Computed values

compound, space group, functional, lattice parameter a [angstrom], lattice constant c [angstrom]
NbMnRu2, P4/mmm, DFT-PBEsol, 4.232, 3.181